V2CoGe (space group P21/m)
functional: r²SCAN
average V Bader charge: 0.73 e
average Co Bader charge: -0.58 e
average Ge Bader charge: -0.89 e

Co2BeGe (space group Fm-3m)
functional: r²SCAN
average Co Bader charge: -0.74 e
average Be Bader charge: 1.55 e
average Ge Bader charge: -0.07 e

Mg3Pt2Ag (space group P4/mmm)
functional: r²SCAN
average Mg Bader charge: 1.60 e
average Pt Bader charge: -1.83 e
average Ag Bader charge: -1.16 e

Cr2Fe3Al3 (space group Immm)
functional: r²SCAN
average Cr Bader charge: 0.06 e
average Fe Bader charge: -1.59 e
average Al Bader charge: 1.55 e

C7H5BrO2 (space group P21/c)
functional: r2SCAN+rVV10
average C Bader charge: 0.22 e
average H Bader charge: 0.21 e
average O Bader charge: -1.24 e
average Br Bader charge: -0.09 e

CaAl2Br8 (space group C2/m)
functional: r2SCAN+rVV10
average Ca Bader charge: 1.57 e
average Al Bader charge: 2.36 e
average Br Bader charge: -0.79 e

Li3VO4 (trilithium vanadate) (space group Pnma)
functional: r²SCAN
average Li Bader charge: 0.90 e
average V Bader charge: 2.26 e
average O Bader charge: -1.24 e

Zr4NiPd (space group Cmmm)
functional: r²SCAN
average Ni Bader charge: -1.31 e
average Pd Bader charge: -1.65 e

Sc4Ga2Al5 (space group P2/m)
functional: r²SCAN
average Sc Bader charge: 1.36 e
average Ga Bader charge: -1.39 e
average Al Bader charge: -0.53 e

La2Cu2Au (space group C2/m)
functional: r²SCAN
average La Bader charge: 1.38 e
average Cu Bader charge: -0.74 e
average Au Bader charge: -1.28 e

Mg2Ir12P7 (space group P-6)
functional: r²SCAN
average Mg Bader charge: 1.69 e
average Ir Bader charge: -0.34 e
average P Bader charge: 0.11 e

LaIrCd (space group Cmcm)
functional: r²SCAN
average La Bader charge: 1.47 e
average Ir Bader charge: -1.24 e
average Cd Bader charge: -0.23 e